First-principles data

[HSE06 on r2SCAN geometries] amorphous InGaZnO4 of low density (5.24 g/cm³), In atom (bonded to 5 O; to 6 O without the defect; 3.55 Å from the defect) at an O vacancy holding two H (charge 0; as two H on metals; the missing O was bonded to 2 Ga and 1 Zn; nearest metals Ga at 1.7 Å, Ga at 1.9 Å, Zn at 3.4 Å, In at 3.9 Å and Ga at 4.1 Å) (remark: such values missed their lab check, which had only other elements; a learned potential made the glass; the sign means little, as η is near 1): ¹¹⁵In NMR quadrupolar coupling parameter C_Q = -219 MHz
[LAK on r2SCAN geometries] non-crystalline In–Ga–Zn oxide with [In]:[Ga]:[Zn] = 4:1:1, In atom (bonded to 6 O at 2.10 to 2.53 Å), sample 4, generated by quenching, no defect introduced (remark: such values missed their lab check, which had only other elements; a learned potential made the glass): ¹¹⁵In NMR quadrupolar coupling parameter C_Q = -107 MHz
[HSE06 on r2SCAN geometries] amorphous In-Ga-O with In:Ga = 3:1, In atom (bonded to 5 O at 2.08 to 2.22 Å), sample 1, generated by quenching, no defect introduced (remark: such values missed their lab check, which had only other elements; a learned potential made the glass): ¹¹⁵In NMR quadrupolar coupling parameter C_Q = -272 MHz
[r2SCAN] non-crystalline In–Ga–Zn oxide with [In]:[Ga]:[Zn] = 2:1:1, In atom (bonded to 6 O at 2.03 to 2.22 Å), sample 3, generated by quenching, no defect introduced (remark: such values missed their lab check, which had only other elements; a learned potential made the glass): ¹¹⁵In NMR quadrupolar coupling parameter C_Q = -118 MHz, asymmetry parameter of the nuclear quadrupole interaction = 0.65
[r2SCAN] non-crystalline In–Ga–Zn oxide with [In]:[Ga]:[Zn] = 3:1:2, In atom (bonded to 6 O; 3.89 Å from the defect) at interstitial H (charge -1; as a hydroxyl; nearest metals Zn at 2.5 Å, Ga at 2.6 Å, Zn at 2.6 Å, Zn at 2.6 Å and In at 2.7 Å) (remark: such values missed their lab check, which had only other elements; a learned potential made the glass; it may ionize in a larger cell; metals trap two of the electrons, and in HSE06 such forms are almost never as stable as charge +1; includes a lasting rearrangement of the glass; the sign means little, as η is near 1): ¹¹⁵In NMR quadrupolar coupling parameter C_Q = 169 MHz, asymmetry parameter of the nuclear quadrupole interaction = 0.98
[HSE06 on r2SCAN geometries] amorphous In-Ga-Zn oxide (In:Ga:Zn = 10:1:1), In atom (bonded to 5 O; to 6 O without the defect; 2.31 Å from the defect) at an O vacancy (charge +2; the missing O was bonded to 2 In, 1 Ga and 1 Zn; nearest metals Zn at 1.9 Å, In at 2.3 Å, In at 2.5 Å, Ga at 2.5 Å and Ga at 3.6 Å) (remark: such values missed their lab check, which had only other elements; a learned potential made the glass): ¹¹⁵In NMR quadrupolar coupling parameter C_Q = 338 MHz
[r2SCAN with semicore states] In2O3 (amorphous), In atom (bonded to 6 O at 2.08 to 2.51 Å), sample 2, generated by quenching, no defect introduced (remark: such values missed their lab check, which had only other elements; a learned potential made the glass): ¹¹⁵In NMR quadrupolar coupling parameter C_Q = 231 MHz
[HSE06 on r2SCAN geometries] non-crystalline In–Ga–Zn oxide with [In]:[Ga]:[Zn] = 2:2:1, In atom (bonded to 6 O at 2.12 to 2.48 Å), sample 5, generated by quenching, no defect introduced (remark: such values missed their lab check, which had only other elements; a learned potential made the glass): ¹¹⁵In NMR quadrupolar coupling parameter C_Q = -201 MHz